Calculated properties

With vdW-DF3-opt2, we obtain for a (001)-oriented surface of orthorhombic niobium cobalt germanide (NbCoGe) (Pnma, #62) (7.1 Å thick film) a DOS near E$_{F}$ (about ±0.2 eV) of 1.120 states/eV per atom. Calculations on monoclinic ordered BaAs$_{2.5}$P$_{0.5}$ (Cm, #8) with DFT-HSE06 yield a calculated bandgap of 1.00 eV. Calculations on the neutral Va$_\text{Pd}$ defect in hexagonal Co$_{2}$Pd intermetallic (P$\bar{6}$2m, #189) (36-atom supercell) with optPBE-vdW (remark: doubtful) yield a total spin magnetic moment of the cell of 46.54 Bohr magnetons. With rev-vdW-DF2, we obtain for the As$_\text{S}$ defect in monoclinic ordered HfS$_{0.5}$Se$_{1.5}$ (P2/m, #10) (substitution level 1/4) (remark: doubtful: it includes the strain energy of another functional's geometry) a substitution energy of 2.66 eV. Calculations on orthorhombic CuZn$_{3}$Ga intermetallic (Cmcm, #63) with PET-OMat-S (machine-learned potential) yield an atomic volume of 15.0 Å³/atom. With DFT-HSE06, we obtain for the Ag$_\text{K}$ defect (10-fold site) in tetragonal potassium palladium hydride (K$_{3}$PdH$_{5}$) (P4/mbm, #127) (substitution level 1/12) a substitution energy of 1.14 eV. Calculations on Tl substituting for Hg in MgHgZnSe3 (P3m1) (1 in 4) with vdW-DF2 (remark: doubtful: it includes the strain energy of another functional's geometry) yield a substitution energy of 0.17 eV. With rVV10, we obtain for a neutral Te-on-Nb antisite in 2H-NbTe2 (P63/mmc) (24-atom cell, Te-rich) a formation energy of 1.40 eV. Calculations on a (010)-oriented surface of monoclinic strontium yttrium gold selenide (SrYAuSe$_{3}$) (P2$_{1}$/m, #11) (10.2 Å thick film) with DFT-r2SCAN yield an IP of 5.47 eV. Calculations on the Ge$_\text{Fe}$ defect in ε-FeSi (P2$_{1}$3, #198) (substitution level 1/16) with DFT-PBEsol yield a total spin magnetic moment of the cell of 2 Bohr magnetons and a maximum spin magnetic moment on a single atom of 0.422 Bohr magnetons. Calculations on monoclinic SnGe$_{7}$Si$_{4}$ (Pm, #6) with DFT-HSE06 (remark: doubtful: it includes the strain energy of another functional's geometry) yield an E$_{f}$ of 0.04 eV/atom. Calculations on the neutral Cu$_\text{Ag}$ defect in rhombohedral Sc$_{4}$AgCu$_{2}$Al intermetallic (R$\bar{3}$m, #166) (32-atom supercell, referenced to the pure elements) with r²SCAN-L (remark: doubtful: it includes the strain energy of another functional's geometry) yield a formation energy of -0.19 eV. Calculations on the neutral Cu$_\text{S}$ defect (6-fold site) in trigonal Nb$_{2}$CuCS$_{2}$ (P3m1, #156) (24-atom supercell, referenced to the pure elements) with DFT-r2SCAN yield a formation energy of 3.09 eV. Calculations on the (100) surface of W6Mo (I4/mmm) (7.9 Å film) with r²SCAN+SOC (remark: doubtful: it includes the strain energy of another functional's geometry) yield a surface energy of 4.29 J/m². With DFT-r2SCAN, we obtain for Ag2AuIn2Sb2 (P-1) a DOS near E$_{F}$ (about ±0.4 eV) of 0.340 states/eV per atom. With r²SCAN+SOC, we obtain for a (110)-oriented surface of tetragonal Ti$_{2}$Ru$_{3}$Ga intermetallic (P4/mmm, #123) (8.6 Å thick film) (remark: doubtful: it includes the strain energy of another functional's geometry) a surface energy of 2.52 J/m².